r2SCAN ΔSCF on r2SCAN+rVV10 geometries gives a surface Ni atom (bonded to 4 Si, and to Ge of the adsorbate; 0.1 Å above the adsorbate-free surface's top heavy atom) beside reacted GeCl4 (split into Cl3Ge (on Ni and Si) and Cl (on Si)) on bare NiSi(010), in the setting Pnma, whose b is the shortest axis (coverage 0.89 per nm²) (remark: its lab check passed, but had no case like this; the thin slab distorts; the surface is metastable, as it has a lower form; other products may be lower) a XPS chemical shift of Ni 2p3/2 from the substrate component of -0.34 eV, an initial-state contribution to the substrate-referenced nickel 2p3/2 binding-energy shift of -0.38 eV and a final-state term of ΔE_B(Ni 2p3/2) relative to the substrate peak of 0.04 eV.